H interstitial (H_i) near the interface, o-HfO2(100) on a-SiO2, 1.0 Å deep in the amorphous SiO2 measured from interface #2, number of bonds: 1 to O for charge +1 e, 1 to Hf and 1 to Si for charge -1 e / HSE06 (remark: one site in one model; a metastable level; the H stays a proton, with its electrons on the stack's own atoms; this method missed its lab check) / transition level above valence band of orthorhombic HfO2 (+1/0) 5.50 eV / transition level below conduction band of orthorhombic HfO2 (+1/0) 0.53 eV / transition level above valence band of amorphous SiO2 (+1/0) 5.94 eV / transition level below conduction band of amorphous SiO2 (+1/0) 1.53 eV / transition level above valence band of orthorhombic HfO2 (0/-1) 3.58 eV / transition level below conduction band of orthorhombic HfO2 (0/-1) 2.45 eV